PET-OMat-S (machine-learned potential) predicts that La2Lu2Si3 (P-6m2) (at 1.5 GPa) has a volume of 29.8 Å³/atom.